Q: What does MACE-MPA-0 (machine-learned potential) give for a S_Br center in Li4Br3Cl (space group Pm-3m, cubic) (1 out of 12)?
A: The substitution energy is 2.06 eV.

Q: What does DFT-PBE give for the (1 1 0) face of IrNi2Au (space group Pmmm, orthorhombic) (slab thickness = 6.5 Å)?
A: The surface energy is 1.56 J/m2.

Q: What does SevenNet-0 (machine-learned potential) give for hafnium zirconate (space group I41/a, tetragonal)?
A: The highest zone-centre vibration of the computed cell is 682.5 cm⁻¹ and the energy of mixing from HfO2 and ZrO2 in the P42/nmc structure is -1.416 meV/atom.

Q: What does DFT-PBE give for CoAgCu3 (space group Imm2)?
A: The density of states within about 0.2 eV of the Fermi level is 0.920 states/eV per atom, the spin polarisation near the Fermi level is -66.87 % and the largest spin moment on one atom is 1.707 μB.

Task: estimate the PBE+D3(BJ) result for the (0 1 0) face of AgAu2 (space group Immm, orthorhombic) (slab thickness = 4.1 Å).
Answer: density of states within about 0.2 eV of the Fermi level 0.314 states/eV per atom

Task: estimate the optB86b-vdW result for As substituting for S (site 3 of 3) in NbWS3Se (space group P3m1) (8.33% As) (remark: doubtful).
Answer: density of states within about 0.4 eV of the Fermi level 0.495 states/eV per atom

Task: estimate the DFT (LDA) result for a freestanding sheet of InGaSe2 (space group P3m1, trigonal) (layer count 1).
Answer: calculated band gap 1.62 eV

Task: estimate the DFT-PBE result for a Va_Nb^0 center (site 2 of 2) in Nb3SnS8 (space group Imm2, orthorhombic) (24-atom simulation cell) (remark: doubtful).
Answer: density of states within about 0.4 eV of the Fermi level 0.458 states/eV per atom

Q: What does DFT-PBEsol give for Si4Ge3C (space group P-43m)?
A: The volume is 17.9 Å³/atom.

Task: estimate the PET-OMat-S (machine-learned potential) result for TaNbAsP (space group Imm2, orthorhombic).
Answer: lowest optical phonon at the zone centre (negative if imaginary) 134.8 cm⁻¹

Q: What does SevenNet-0+D3(BJ) (machine-learned potential) give for the (11-20) face of In2GaAlO6 (space group R-3, rhombohedral) (slab thickness = 10.5 Å)?
A: The surface energy is 1.08 J/m2.

Task: estimate the PET-OMat-S (machine-learned potential) result for Ba2MnCoO6 (space group P-3m1, trigonal).
Answer: volume 14.0 Å³/atom